| Formula | Space group | Case | Functional | Remark | Result |
|---|---|---|---|---|---|
| zinc-blende ZnSe | F-43m | As on Se's site, net spin 1 μB at charge 0 and 0 μB at charge -1 | DD-r²SCAN + one-dimensional multiphonon theory with HSE06 coupling | the carrier changes its orbital on the way; from an extrapolated curve; such values missed their lab check badly, and real capture can be far faster | direct non-radiative multiphonon capture cross-section for holes at 300 K, defect initially in charge state -1 6.8e-15 cm² |
| hexagonal La2O3 | #164 | Sn(La) defect, total magnetic moment 0 μB for q = -1 and 1 μB for q = -2, metastable configuration at q = -1 | r²SCAN + one-dimensional multiphonon theory with HSE06 coupling | one charge is never the lowest (negative U); one charge would lose its carrier to a band; from an extrapolated curve; such values missed their lab check badly, and real capture can be far faster | electron-capture cross section of the -1 charge state at 300 K, direct multiphonon process 2.4e-22 cm² |
| ordered Hf0.5Zr0.5O2 | #7 | Y(Zr) defect, overall spin moment 2 μB when the defect charge is +1, 1 μB when it is 0 | r²SCAN + one-dimensional multiphonon theory with HSE06 coupling | the same atoms are lower as another defect; one charge would lose its carrier to a band; the host also self-traps holes; from an extrapolated curve; such values missed their lab check badly, and real capture can be far faster | direct non-radiative multiphonon capture cross-section for holes at 300 K, defect initially in charge state 0 2.1e-18 cm² |
| ZnO | - | Sb(Zn) defect, total magnetic moment 0 μB for q = +3 and 1 μB for q = +2, metastable configuration at q = +2 | r²SCAN + one-dimensional multiphonon theory with HSE06 coupling | one charge is never the lowest (negative U); from an extrapolated curve; near or past the s-wave limit, so it only shows fast capture; such values missed their lab check badly, and real capture can be far faster | electron-capture cross section of the +3 charge state at 300 K, direct multiphonon process 2.3e-11 cm² |
| rutile (TiO2) | - | Co(Ti) defect, total magnetic moment 1 μB for q = 0 and 2 μB for q = -1, metastable configuration at q = -1 | HSE06 + one-dimensional multiphonon theory | the same atoms are lower as another defect; a lower electronic state was found; depends on the cell's size; from an extrapolated curve; such values missed their lab check badly, and real capture can be far faster | electron-capture cross section of the 0 charge state at 300 K, direct multiphonon process 1.7e-21 cm²; electron-capture cross section of the 0 charge state at 150 K, direct multiphonon process 2.6e-22 cm²; electron-capture cross section of the 0 charge state at 450 K, direct multiphonon process 1.1e-20 cm²; electron trapping coefficient at 300 K via direct multiphonon emission, trap charge state 0 prior to capture 2.1e-14 cm³/s; local Arrhenius activation energy of the electron-capture cross-section σn at about 300 K, trap charge 0 before capture 0.10 eV |
| zinc-blende GaP | F-43m | Ge on P's site, net spin 1 μB at charge 0 and 0 μB at charge -1 | DD-r²SCAN + one-dimensional multiphonon theory with HSE06 coupling | from an extrapolated curve; near or past the s-wave limit, so it only shows fast capture; such values missed their lab check badly, and real capture can be far faster | direct non-radiative multiphonon capture cross-section for holes at 300 K, defect initially in charge state -1 1.1e-13 cm² |
| GaAs | - | V(Ga)–C(As), total magnetic moment 1 μB for q = -1 and 2 μB for q = -2, metastable configuration at q = -1 | HSE06 + one-dimensional multiphonon theory | may be a broken-symmetry spin state; the pair isn't bound at some charges; from an extrapolated curve; near or past the s-wave limit, so it only shows fast capture; such values missed their lab check badly, and real capture can be far faster | direct non-radiative multiphonon capture cross-section for holes at 300 K, defect initially in charge state -2 1.5e-13 cm²; direct non-radiative multiphonon capture cross-section for holes at 150 K, defect initially in charge state -2 5.8e-14 cm²; direct non-radiative multiphonon capture cross-section for holes at 450 K, defect initially in charge state -2 2e-13 cm²; hole trapping coefficient at 300 K via direct multiphonon emission, trap charge state -2 prior to capture 2.3e-06 cm³/s; thermal activation energy of σp near 300 K, hole capture by the defect in charge state -2 0.03 eV |
| monoclinic HfO2 | - | Al(Hf)–Al(Hf), total magnetic moment 1 μB for q = -1 and 0 μB for q = -2, metastable configuration at q = -2 | HISS + one-dimensional multiphonon theory with HSE06 coupling | one charge is never the lowest (negative U); one vibration describes it poorly; the carrier changes its orbital on the way; the host also self-traps holes; from an extrapolated curve; near or past the s-wave limit, so it only shows fast capture; such values missed their lab check badly, and real capture can be far faster | direct non-radiative multiphonon capture cross-section for holes at 300 K, defect initially in charge state -2 5.7e-12 cm² |
| θ-Al2O3 | #12 | Mg(Al) defect, Al sublattice position coordinated by 6 O atoms, mean separation 1.93 Å, total spin magnetization 2 μB (charge state +1), 1 μB (charge state 0) | HSE06 + one-dimensional multiphonon theory | the carrier changes its orbital on the way; from an extrapolated curve; such values missed their lab check badly, and real capture can be far faster | direct non-radiative multiphonon capture cross-section for holes at 300 K, defect initially in charge state 0 1.7e-16 cm²; direct non-radiative multiphonon capture cross-section for holes at 150 K, defect initially in charge state 0 6.4e-17 cm²; direct non-radiative multiphonon capture cross-section for holes at 450 K, defect initially in charge state 0 4.3e-16 cm²; hole trapping coefficient at 300 K via direct multiphonon emission, trap charge state 0 prior to capture 7.7e-10 cm³/s; thermal activation energy of σp near 300 K, hole capture by the defect in charge state 0 0.06 eV |
| 4H-SiC | #186 | V(C)–Si(C), first defect on the hexagonal (h) and second on the cubic (k) C site, net magnetic moment 0 μB when the charge is 0 and 1 μB when it is -1 | HSE06 + one-dimensional multiphonon theory | such values missed their lab check badly, and real capture can be far faster | electron-capture cross section of the 0 charge state at 300 K, direct multiphonon process 3.7e-16 cm²; electron-capture cross section of the 0 charge state at 150 K, direct multiphonon process 5.9e-16 cm²; electron-capture cross section of the 0 charge state at 450 K, direct multiphonon process 2.6e-16 cm²; electron trapping coefficient at 300 K via direct multiphonon emission, trap charge state 0 prior to capture 7.2e-09 cm³/s; local Arrhenius activation energy of the electron-capture cross-section σn at about 300 K, trap charge 0 before capture -0.02 eV |
| InP | - | Os(In) defect, overall spin moment 0 μB when the defect charge is +1, 1 μB when it is 0 | r²SCAN + one-dimensional multiphonon theory with HSE06 coupling | from an extrapolated curve; other routes probably dominate; such values missed their lab check badly, and real capture can be far faster | electron-capture cross section of the +1 charge state at 300 K, direct multiphonon process 4.5e-16 cm² |
| Si | - | C(i)–Bi(Si), overall spin moment 1 μB when the defect charge is 0, 0 μB when it is -1 | HISS + one-dimensional multiphonon theory with HSE06 coupling | other routes probably dominate; such values missed their lab check badly, and real capture can be far faster | electron-capture cross section of the 0 charge state at 300 K, direct multiphonon process 3.8e-16 cm² |
| GaN | - | Mg(Ga)–Cd(Ga), overall spin moment 2 μB when the defect charge is 0, 1 μB when it is -1 | r²SCAN + one-dimensional multiphonon theory with HSE06 coupling | from an extrapolated curve; near or past the s-wave limit, so it only shows fast capture; such values missed their lab check badly, and real capture can be far faster | direct non-radiative multiphonon capture cross-section for holes at 300 K, defect initially in charge state -1 2.5e-13 cm² |
| MgO | Fm-3m | Zr on Mg's site, net spin 1 μB at charge +1 and 2 μB at charge 0 | DD-r²SCAN + one-dimensional multiphonon theory with HSE06 coupling | the carrier changes its orbital on the way; from an extrapolated curve; other routes probably dominate; such values missed their lab check badly, and real capture can be far faster | electron-capture cross section of the +1 charge state at 300 K, direct multiphonon process 1.2e-18 cm² |
| monoclinic ZrO2 | #14 | Ag(Zr) defect, overall spin moment 1 μB when the defect charge is 0, 0 μB when it is -1 | r²SCAN + one-dimensional multiphonon theory with HSE06 coupling | one charge is never the lowest (negative U); the same atoms are lower as another defect; the host also self-traps holes; from an extrapolated curve; such values missed their lab check badly, and real capture can be far faster | direct non-radiative multiphonon capture cross-section for holes at 300 K, defect initially in charge state -1 5.7e-16 cm² |
| bixbyite In2O3 | Ia-3 | Rh on In's site, on the In site with 6 O neighbours at a mean 2.18 Å, net spin 2 μB at charge +2 and 1 μB at charge +1 | DD-r²SCAN + one-dimensional multiphonon theory with HSE06 coupling | the carrier changes its orbital on the way; the host also self-traps holes; from an extrapolated curve; the repulsion is overstated; such values missed their lab check badly, and real capture can be far faster | direct non-radiative multiphonon capture cross-section for holes at 300 K, defect initially in charge state +1 2.6e-21 cm² |